* NbTi4C3N2 in R-3m: SevenNet-0 (machine-learned potential) lowest optical phonon at the zone centre (negative if imaginary) 97.89 cm⁻¹
* Al2Pd5Yb in I4/mmm: DFT-PBEsol lowest optical phonon at the zone centre (negative if imaginary) 89.34 cm⁻¹
* PdPbI6 in R-3m: r2SCAN+rVV10 energy of formation -0.60 eV per atom
* InS in Pnnm, +1% uniaxial strain along [001]: GLLB-SC mean electron mass 0.53 electron masses [measured: unstrained InS (orthorhombic, Pnnm): electron mass = 0.4 m_e]
* GaNiAgSc in P-3m1: TM density of states within about 0.2 eV of the Fermi level 0.529 states/eV per atom
* NbTaCs6Se8 in P-43m, cell parameters taken from Cs6TaNbPo8: DFT-r2SCAN hole mass (harmonic mean over directions) 2.196 m_e, median energy of the optical transitions 5.530 eV
* Ga2Y3SiGe in Cm: DFT (LDA) volume 20.6 Å³ per atom
* Co2PtNi in Pmmm: PBEsol+DMFT largest lasting moment of a d shell in the paramagnet 1.143 μB, largest instantaneous moment of a d shell 1.735 μB, mass enhancement of the quasiparticles 2.615